## ordered In0.2Ga0.8Sb0.4P0.6 (space group Cm)
GAM results
formation energy: -0.17 eV/atom

## Au3AlGa2Se6 (space group C2/m)
r²SCAN results
formation energy: -0.44 eV/atom

## TaHfMo2P4 (space group Pmm2)
GGA-PBEsol results
formation energy: -0.93 eV/atom

## Sc4GaC2Sb (space group P-6m2)
GGA-PBEsol results
formation energy: -0.69 eV/atom

## Hf2Ti4C3N (space group C2)
GGA-PBEsol results
formation energy: -1.06 eV/atom

## N2Te3O2 (space group C2/c)
r2SCAN+D3(BJ) results
formation energy: 0.20 eV/atom

## W2SiC (space group Imm2)
r²SCAN results
formation energy: 0.28 eV/atom

## Ge3Se2Te (space group P21/m)
r²SCAN results
formation energy: -0.09 eV/atom

## CuBi3O6 (space group P2/m)
r²SCAN results
formation energy: -1.09 eV/atom

## ordered VSi0.5Ge0.5 (space group P2_1)
HSE results
formation energy: -0.41 eV/atom

## PdSi2 (space group I4/mcm)
DFT-LDA results
formation energy: -0.22 eV/atom

## AgCdIrH6 (space group F-43m)
GGA-PBEsol results
formation energy: 0.00 eV/atom

## barium aluminum niobate (space group Fm-3m)
r²SCAN results
formation energy: -3.23 eV/atom

## L10 NiPd (space group P4/mmm)
mBEEF results
remark: doubtful
formation energy: 0.06 eV/atom

## CdInNO (space group Pmc2_1)
GGA-PBEsol results
formation energy: -0.49 eV/atom

## LaGaSi (space group Pmmm)
r²SCAN results
formation energy: -0.80 eV/atom